Computed values

Crystal	Symmetry	Case	Method	Result
Mo4S6TeSe	-	atomically thin sheet, biaxially strained in plane by +1.5%	DFT (PBEsol)	E_strain 5.868 meV per atom; mean in-plane stress (σxx + σyy)/2 (negative in compression) 2.239 N/m
Mg2TiSiO6	R3	-	DFT (PBE)	average volume per atom 10 Å³ per atom